Calculations on a neutral Ti vacancy (site 3 of 5) in HfTi5V2N4 (Pm) (36-atom cell, from the pure elements) with MACE-MPA-0 (machine-learned potential) yield a formation energy of 3.40 eV.
With EAM (force field), we obtain for orthorhombic W2Pt3Pd (Pmm2) (remark: without LO-TO splitting) a highest zone-center phonon of 170 cm⁻¹.